compound, symmetry, system, method, remark, average volume per atom [Å³ per atom]
trigonal RhSrRbF₆, P312, -, r²SCAN, -, 17.3
tetragonal AlCu₂Ni₂, I4/mmm, +2% (001) biaxial strain, HSE06, doubtful: it relaxed to a cell whose proportions differ from the given one's by over 8%, 11.6
orthorhombic MoV₃Si₂, Fmm2, -, r²SCAN, -, 13.5
Hf2ZrN, Cmmm, +2.4% uniaxial strain along [010], rMS-RPBEl, -, 17.8
hexagonal AlRuMo₄N₂, P6̄m2, -, r²SCAN, -, 12.5
orthorhombic AlIrMo, Imma, -, MACE-MPA-0 (machine-learned potential), -, 14.8
monoclinic PdNiCo₄Fe₆, C2/m, -, EAM (force field), doubtful: it relaxed to a cell whose proportions differ from the given one's by over 8%, 11.7
rhombohedral Al₃VZr₂, R3̄m, -, HSE12s, doubtful, 18.0